First-principles data

Ag3Au3In (space group P63/m) was studied in DFT (r2SCAN), where its mean interband ε2 from 800 to 2500 nm equals 51.

Within DFT (r2SCAN), Cu3Au8 (space group C2/m) is found to have a mean interband ε2 from 800 to 2500 nm of 15.

Within DFT (r2SCAN), Y3Ir2Si2 (space group Cmcm) is found to have a mean interband ε2 from 800 to 2500 nm of 25.

Heusler Co2FeSn (space group Fm-3m) was studied in DFT (r2SCAN), where its mean interband ε2 from 800 to 2500 nm equals 6.6.